DFT results

crystal & space group & method & result & measured \\
\hline
VNb8Lu7C16 & P-1 & DFT-r2SCAN & bulk modulus 221 GPa & - \\
Ag2Al2Se3S & C2 & DFT-r2SCAN & theoretical band gap 1.96 eV & - \\
SnCoF6 & R-3 & r²SCAN+U & density 4.51 g/cm³; energy above competing phases -73 meV/atom & - \\
Cd2HgS3 & Cc & DFT-HSE06 & formation energy -0.60 eV per atom & - \\
PbLi2GeO4(112) & I-42m & r²SCAN+rVV10 & surface energy 0.89 J/m² & - \\
Zn2Y5 & C2/c & DFT-r2SCAN & shear modulus 15 GPa; Young's modulus 40 GPa & - \\
GaFeO3 & R-3 & DFT-HSE06 & theoretical band gap 3.43 eV & GaFeO3 (Pna21): band gap 2.7 eV (approximate value, photocatalyst powder) \\
Ni4Fe3(107) & I4/mmm & DFT-r2SCAN & surface energy 2.22 J/m² & - \\
AlAg2Ca2 & Immm & DFT-r2SCAN & density 4.48 g/cm³; energy above competing phases -8 meV/atom; cohesive energy 3.04 eV/atom; states at Fermi level 0.40 per eV per atom & - \\
Nb3Sc2Ge3(011) & Amm2 & r²SCAN+rVV10 & surface energy 2.15 J/m² & - \\
monoclinic MnLiO2 & - & DFT-r2SCAN & density 4.26 g/cm³; energy above competing phases 16 meV/atom; cohesive energy 4.81 eV/atom & MnLiO2 (orthorhombic, Pmmn): density 4.2 g/cm³ \\
Zn2NiSr3 & Pnma & r²SCAN+rVV10 & volume 29.3 Å³ per atom & - \\